Calculated properties

compound	space group	system	method	remark	result
silicon dangling bond with two Si neighbors and one O neighbor, near the interface between Si(001) and HfO2	-	0.4 Å into the Si from interface 1, the upper (001) face of Si against HfO2, total charge 0, reaction: Si• + HF → Si-F + H	r2SCAN+rVV10	one path at one site in one model; the released atom ends up bonded, not free; an end point may not be fully relaxed; the reactants have a lower arrangement; not checked against measurements	initial-state energy, EIS, with the lone neutral dangling bond and HF in the gas phase as the energy zero -0.23 eV
CH3C(CH2)CH2 adsorbed on the Al/Rh-terminated RhAl(110) surface	-	-	rev-vdW-DF2	-	net adsorbate charge (Bader partitioning of the electron density) -0.23 e; work function change upon adsorption at one adsorbate per 1.01 nm² -0.68 eV; highest harmonic vibrational frequency of the adsorbate 3083 cm^-1
WCl5 on hydroxylated h-La2O3(0001) (10.0 OH/nm²)	-	coverage 0.83 per nm², intact	rev-vdW-DF2//r2SCAN+rVV10	not checked against measurements; one of several forms of this termination; the surface is metastable, as it has a lower form; a bond of the surface opens	ΔE_ads (negative means binding) -4.11 eV
bare W(110) surface	-	dicarbonyl(methylcyclopentadienyl)(nitrosyl)molybdenum adsorbed on a full inhibitor layer of acetylacetone (enol) (bound by Hacac → C5H7O2* + ½ H2; 2.7 per nm²), less one molecule per cell,, 1.48 nm² cell	r2SCAN+rVV10	the adsorbed molecule has taken so much charge that it has all but reacted	shortest carbon–tungsten distance, from the molecule to the surface 2.18 Å; shortest nitrogen–tungsten distance, from the molecule to the surface 2.09 Å; shortest oxygen–tungsten distance, from the molecule to the surface 1.97 Å; z(Mo, precursor) − z(top heavy atom, undisturbed layer) -0.9 Å; Bader net charge of the adsorbate -3.30 e
OH-terminated amorphous SiO2 (4.1 OH nm⁻²)	-	surface Si atom (bonded to 4 O; 1.7 Å below the surface's top heavy atom; one of 7 alike)	r2SCAN ΔSCF on r2SCAN+rVV10 geometries	its lab check passed, but had no case like this; one small patch, and a learned potential made the glass; the surface is metastable, as it has a lower form	Si 2p3/2 core ionization energy (vacuum-level reference, calibrated using one measured peak) 108.88 eV; Si 2p3/2 relative binding energy (substrate line set to zero) 0.02 eV; initial-state component of the Si 2p3/2 binding energy shift with respect to the substrate line -0.22 eV; core-hole screening contribution to the Si 2p3/2 BE shift relative to the substrate signal 0.24 eV
Al6Re	Cmcm	rhenium vacancy	r2SCAN + dilute-defect thermodynamics with r2SCAN vibrations	this method missed its lab check on diffusion in compounds	lg cd at thermal equilibrium, 400 °C, stoichiometric material, cd per lattice site -11.0; log10 of the equilibrium defect site fraction (per lattice site) at 400 °C, 0.2 at.% Al excess -3.9; log10 of the equilibrium defect site fraction (per lattice site) at 400 °C, 0.2 at.% Re excess -19.3
amorphous InGaZnO4 (cooled at 3 K/ps)	-	Ga atom (with a share of the trapped electrons; neighbours O at 1.85, 2.04 and 2.09 Å; nearest metal Zn at 2.61 Å; 1.56 Å from the defect) at an O vacancy holding one H (charge -1; as H on metal; the missing O was bonded to 2 Ga and 1 Zn; nearest metals Ga at 1.6 Å, Zn at 1.7 Å, Ga at 2.1 Å, Ga at 3.1 Å and Zn at 3.5 Å)	r2SCAN ΔSCF	not checked against measurements; a learned potential made the glass; it may ionize in a larger cell; metals trap two of the electrons, and in HSE06 such forms are almost never as stable as charge +1; without the cell's charged background, about 0.2 eV higher per unit of positive charge	Ga 2p XPS binding energy shift vs. the mean over Ga atoms in the defect-free film -0.54 eV
beta-Ga2O3	C2/m	vacancy of Ga next to a vacancy of O, charge 0, spin 1/2, on the Ga site with 4 O at a mean 1.84 Å and the O site with 3 Ga at a mean 1.91 Å, about Cs symmetry, nucleus: Ga with 4 O at 1.81 to 1.89 Å, 3.29 Å from the atom with the most spin, mean of 2 alike	DD-PBE0 on HSE06 geometries	-	⁶⁹Ga quadrupolar coupling constant CQ 18.1 MHz; N↑ − N↓ in the atom's Voronoi cell -0.001 electrons
dissociative ionization of gaseous Si2Cl6 into Si(SiCl3)Cl2 + Cl⁺ + 2 e⁻ by electron impact	-	-	B2GP-PLYP-D3(BJ)//ωB97X-D3(BJ)	not checked against measurements	0 K thermochemical threshold energy 17.42 eV
Y3Ag3Ga8	Immm	r2SCAN structure, axes a < b < c	LAK + Boltzmann transport with a constant relaxation time	the same calculation in r2SCAN missed its lab check on Hall coefficients for a constant mean free path	ordinary low-field Hall coefficient RH for B ∥ a at 295 K (negative for electrons) -12.9 ×10⁻¹⁰ m³/C; ordinary RH at 295 K (H ∥ b, low-field limit, negative if electron-like) -5.19 ×10⁻¹⁰ m³/C; ordinary Hall resistivity per unit field ρH/B at 295 K for weak B along c (negative for electron-like conduction) -14.3 ×10⁻¹⁰ m³/C; ordinary Hall effect (OHE) coefficient averaged over orientations at 295 K (weak field, negative for electrons) -10.8 ×10⁻¹⁰ m³/C
Hf0.5Zr0.5O2/SiO2 on Si(001)	-	model's 2 Si atoms bonded to two Si, one H and one O in the Si in a stack	PBEsol on HSE06 geometries	atoms' shifts narrowly missed their lab check; one small model of the interface; the frozen core made Si's shifts 12% too large in test molecules	average initial-state Si 2p core-level binding energy shift with respect to the mean line position within the silicon 0.29 eV; min ΔEB(Si 2p, initial state) relative to the Si interior mean 0.24 eV; max initial-state ΔEB(Si 2p) relative to the mean EB inside the Si 0.33 eV
bare m-HfO2(001) + 5.7 HCl(ads)/nm² in a rearranged geometry	-	reaction HCl(g) → HCl(surface, split or whole), 1.05 nm² cell	HSE06//r2SCAN+rVV10	not checked against measurements; a rebuilt layer, which a real surface needn't reach	mean energy of reaction for building up this coverage from zero -1.40 eV; incremental reaction energy, averaged from 2.8 per nm² up to this coverage -0.99 eV
BN	F-43m	P on B's site, neutral, 1e20 defects/cm³	r2SCAN + T-matrix and Boltzmann transport	this method missed its lab check	lattice thermal conductivity κL at 300 K in the mass-only approximation for defect scattering 488 W/(m·K); lattice thermal conductivity at 300 K with defect scattering from force-constant changes only 435 W/(m·K)
Al(CH3CH(CH2)CH3)3 on Al-terminated Al3Ti(110)	-	-	optB88-vdW//rev-vdW-DF2	the same calculation in rev-vdW-DF2 missed its lab check	binding energy to the surface (negative if bound) -1.21 eV; formation energy E_f with respect to solid aluminum and gaseous CH4 and H2 6.37 eV
(2×1) phase of H-capped Si(001)	-	reaction SiH3CH3(g) + H* → SiH2CH3* + H2(g) (exchange with a surface group; the two bonds swap partners) at a surface Si atom, 2.36 nm² cell	transition-state theory on RPBE//r2SCAN+rVV10	not checked against measurements	log10 of the reaction rate per free site (s⁻¹) from the gas phase at 1 Torr and 400 °C -18.7; log10 of the reaction rate per free site (s⁻¹) from the gas phase at 1 Torr and 600 °C -13.8; log10 of the reaction rate per free site (s⁻¹) from the gas phase at 1 Torr and 800 °C -10.7; log10 of the reaction rate per free site (s⁻¹) from the gas phase at 1 Torr and 1000 °C -8.5
isolated neutral V–Tc atom pair	-	lowest electronic state found, spin-unrestricted	scalar-relativistic Hartree-Fock	unlike r2SCAN's	number of unpaired electrons (nα − nβ) at r = 0.45 Å 2; number of unpaired electrons (nα − nβ) at r = 0.5 Å 2
elementary step HCO* + * → CH* + O* on Ir(211)	-	-	harmonic transition-state theory on r2SCAN+rVV10//rev-vdW-DF2	the same calculation in rev-vdW-DF2 missed its lab check on barriers	log10 of the forward rate coefficient in s⁻¹ at 200 °C 2.6; log10 of the forward rate coefficient in s⁻¹ at 300 °C 4.3; log10 of the forward rate coefficient in s⁻¹ at 400 °C 5.5; log10 of the site-normalized backward rate constant in s⁻¹ at unit coverages, 300 °C 0.1
gas-phase abstraction from Ni(dmap)2 by atomic H to form Ni(CH3N(CH3)CH2CH(CH2)O)(dmap) and H2	-	dmap: 1-dimethylamino-2-propoxide	PW6B95-D3(BJ)//ωB97X-D3(BJ)	the same calculation in ωB97M-V missed its lab check on activation energies; spin-contaminated	activation enthalpy ΔH‡ at 298 K for the doublet pathway from isolated reactants 29.3 kJ/mol
reaction Al(acac)(CH3)* → Al(acac)* + CH3* on Al-terminated θ-CuAl2(001) precovered with 10.9 O per nm²	-	1.46 nm² cell, acac: acetylacetonate	harmonic transition-state theory on optB88-vdW//rev-vdW-DF2	the same calculation in rev-vdW-DF2 missed its lab check on clean surfaces' barriers; the surface itself rearranges; the layer rearranges into a lower form than its reference; an adsorbed state may be short-lived; the layer has a lower arrangement that the search missed; the barrier may be too high, as the path starts above the reactants' lowest state; counts from the reactant's rearranged layer; the top may be too high, as its layer is in a higher form than the reactant's; may include a further rebuilding of the surface; the path may rise further; only an estimate, as no saddle converged	log10 of the site-normalized backward rate constant in s⁻¹ at unit coverages, 300 °C -9.1
aqueous [In(C2O4)(H2O)4]⁺	-	octahedral, singlet, ligand bound by 2 carboxyl O; ligand, in any protonation state: oxalate	ωB97M-V/SMD//B3LYP-D4 with no outer waters	-	HOMO energy -10.132 eV; LUMO energy (may be a diffuse state) 0.003 eV; ΔE_solv (continuum model) -648.2 kJ/mol; electric dipole moment μ (centre-of-mass origin) 32.11 D
Cu	Fm-3m	N trapped at a vacancy, N next to 5 Cu, including the vacancy's formation, N taken from N2 gas	r2SCAN	not checked against measurements	solution energy without ZPE correction 2.76 eV; zero-point-corrected energy of solution ΔE_sol 2.77 eV
clean In0.5Ga0.5P (110)	-	reaction AsH3(g) → AsH2* + H* (dissociative adsorption; AsH2 goes to the Ga atom and H to the P atom) at two bonded surface atoms (bare Ga and bare P), 1.36 nm² cell	transition-state theory on rev-vdW-DF2//r2SCAN+rVV10	r2SCAN+rVV10 missed its lab check on barriers; one random arrangement of the alloy	log10 of the reaction rate per free site in s⁻¹ from the gas at 1 Torr and 400 °C -1.0; log10 of the reaction rate per free site in s⁻¹ from the gas at 1 Torr and 550 °C -0.3; log10 of the reaction rate per free site in s⁻¹ from the gas at 1 Torr and 700 °C 0.2; common logarithm of the rate constant in s⁻¹ for the adsorbed reactant to cross the barrier at 400 °C 5.6; common logarithm of the rate constant in s⁻¹ for the adsorbed reactant to cross the barrier at 550 °C 6.9; common logarithm of the rate constant in s⁻¹ for the adsorbed reactant to cross the barrier at 700 °C 7.8
gas-phase reaction Si(CH3)3(OCH3) + SiF(OSiH3)3 → SiF(CH3)3 + Si(OCH3)(OSiH3)3	-	second reactant: a molecular model of a fluoride; surface modeled: silica	ωB97X-D3(BJ)	-	r(Si–O) of the reacting bond in the first reactant 1.66 Å; Mayer bond index for the Si-O bond that reacts in the first reactant 1.12; q(Si) (Hirshfeld, reactant 1) 0.43 e; length of the reacting Si–F bond in the second reactant 1.58 Å; BO_Mayer(Si–F) of the reacting bond in reactant 2 1.22; partial atomic charge (Hirshfeld) on the reacting silicon of the second reactant 0.63 e
bcc Mo(110) with one adsorbed Mo atom per cell	-	112 Å² surface cell	r2SCAN	-	average Mo(ads)–Mo(substrate) bond distance 2.59 Å